1. zinc-blende BP in F-43m, H on P's site, neutral, H relaxed off the site: HSE06 hybrid DFT (remark: from a small supercell, whose images affect the defect strongly) on-site force constant of H (softest direction) 2.8 eV/Å², on-site force constant of H (intermediate direction) 2.8 eV/Å², on-site force constant of H (stiffest direction) 25.1 eV/Å²
2. bixbyite indium sesquioxide, H_{i} defect, charge +1: DFT (PBEsol) on-site force constant of H (softest direction) 2.8 eV/Å², on-site force constant of H (intermediate direction) 3.7 eV/Å², on-site force constant of H (stiffest direction) 31.6 eV/Å²
3. rutile tin(IV) oxide, H_{O} defect, charge +1: r2SCAN meta-GGA (remark: rough, as a distortion around the defect is nearly unstable) on-site force constant of H (softest direction) 2.3 eV/Å², on-site force constant of H (intermediate direction) 2.4 eV/Å², on-site force constant of H (stiffest direction) 4.1 eV/Å²
4. β-trisilicon tetranitride, H_{i} defect, charge -1: r2SCAN meta-GGA on-site force constant of H (softest direction) 7.5 eV/Å², on-site force constant of H (intermediate direction) 11.7 eV/Å², on-site force constant of H (stiffest direction) 15.3 eV/Å²
5. zinc-blende gallium monoarsenide in F-43m, cubic, H_{As} defect, charge -2, H relaxed off the site, like an interstitial beside a vacancy: HSE06 hybrid DFT (remark: from a small supercell, whose images affect the defect strongly; rough, as an atom is too loosely held to be harmonic) on-site force constant of H (softest direction) 0.8 eV/Å², on-site force constant of H (intermediate direction) 0.9 eV/Å², on-site force constant of H (stiffest direction) 11.8 eV/Å²
6. zinc-blende InP in F-43m, H on P's site, charge +2, H relaxed off the site: r2SCAN meta-GGA on-site force constant of H (softest direction) 1.2 eV/Å², on-site force constant of H (intermediate direction) 1.6 eV/Å², on-site force constant of H (stiffest direction) 2.2 eV/Å²
7. BN in F-43m, interstitial H, neutral, 1 unpaired electron: HSE06 hybrid DFT (remark: from a small supercell, whose images affect the defect strongly) on-site force constant of H (softest direction) 3.7 eV/Å², on-site force constant of H (intermediate direction) 3.7 eV/Å², on-site force constant of H (stiffest direction) 28.6 eV/Å²
8. 4H-carborundum, H_{i} defect, 4H polytype, charge -1: DFT (PBEsol) on-site force constant of H (softest direction) 7.1 eV/Å², on-site force constant of H (intermediate direction) 7.1 eV/Å², on-site force constant of H (stiffest direction) 7.5 eV/Å²